Calculated properties

AlGaP$_2$ in P3m1 by PBE -> static dielectric constant 12
Li2TaNbS6 in R3, +2% biaxial strain in the (0001) plane by PBE (remark: doubtful) -> static dielectric constant 77
Mg$_4$ZrN$_4$ in P$\bar{4}$3m by PBE -> static dielectric constant 12
Zn$_2$SSe in P3m1, -3% isotropic strain within the (0001) plane by PBE -> static dielectric constant 9